{"compound": "Zr2PtNiGe2", "space_group": "P-4m2", "system": "on the lattice of Ti2PtNiGe2", "method": "r2SCAN+rVV10", "CBM effective mass [m_0]": 0.75}
{"compound": "ordered In0.4Ga0.2Al0.4Sb", "space_group": "Cm", "system": "-4.5% biaxial strain in the (001) plane, other dimensions held", "method": "rSCAN", "CBM effective mass [m_0]": 0.16}
{"compound": "Pb6SeS2Te3", "space_group": "P31m", "method": "DFT (PBE)", "CBM effective mass [m_0]": 0.95}
{"compound": "ordered Ga0.8Al0.2As", "space_group": "I-4", "system": "-2.4% biaxial strain in the (001) plane", "method": "DFT (PBEsol)", "CBM effective mass [m_0]": 0.05}